First-principles data

Crystal  Space group  expt.  Method  Result
TbY2O4Cl  P4/mmm  -  GGA-PBE  D_calc 5.254 g cm⁻³; mean NN distance 2.364 Å; unit-cell parameter a 3.919 Å; unit cell dimension c 8.977 Å; average nearest-neighbor distance at the 8-coordinate Tb site 2.409 Å
Cs2SnGeBr6  P4/m  -  GGA-PBEsol  D_calc 4.374 g cm⁻³; mean NN distance 2.977 Å; unit-cell parameter a 7.910 Å; unit cell dimension c 5.683 Å; average nearest-neighbor distance at the 2-coordinate Br site 2.823 Å
SnZnO2  R3m  -  GGA-PBEsol  D_calc 6.049 g cm⁻³; mean NN distance 2.052 Å; unit-cell parameter a 3.287 Å; unit cell dimension c 19.02 Å; average nearest-neighbor distance at the 4-coordinate Sn site 2.336 Å
SbB₂N₃  #194  -  rev-vdW-DF2  D_calc 4.072 g cm⁻³; mean NN distance 1.892 Å; unit-cell parameter a 2.634 Å; unit cell dimension c 25.16 Å; average nearest-neighbor distance at the 6-coordinate Sb site 2.634 Å
CaRuO2Te  P4/mmm  -  GGA-PBE  D_calc 5.502 g cm⁻³; mean NN distance 2.337 Å; unit-cell parameter a 4.026 Å; unit cell dimension c 5.601 Å; average nearest-neighbor distance at the 6-coordinate Te site 2.831 Å
cubic TiS₂  -  TiS2 (P-3m1): density 3.24 g/cm³  GGA-PBEsol  D_calc 3.351 g cm⁻³; mean NN distance 2.405 Å; unit-cell parameter a 9.612 Å; average nearest-neighbor distance at the 6-coordinate Ti site 2.405 Å
AlCuRhNi  #216  -  GGA-PBE  D_calc 8.246 g cm⁻³; mean NN distance 2.545 Å; unit-cell parameter a 5.878 Å; average nearest-neighbor distance at the 8-coordinate Rh site 2.545 Å
TiNbO₄  #119  -  GGA-PBEsol  D_calc 4.671 g cm⁻³; mean NN distance 1.988 Å; unit-cell parameter a 3.903 Å; unit cell dimension c 9.556 Å; average nearest-neighbor distance at the 6-coordinate Nb site 1.996 Å